Calculated properties

monoclinic Cs3LiCe2Te6 [C2/m] was studied in r2SCAN+rVV10, where its energy above the hull (EAH) equals 89 meV atom⁻¹, its atomisation energy per atom equals 3.68 eV atom⁻¹, its crystal density equals 5.06 g/cm^3 and its spin-orbit-corrected formation energy per atom equals -1.375 eV atom⁻¹. Within r2SCAN+rVV10, LaTeCl [P4/nmm] is found to have a ΔE(VB1–VB2) of 0.00 eV.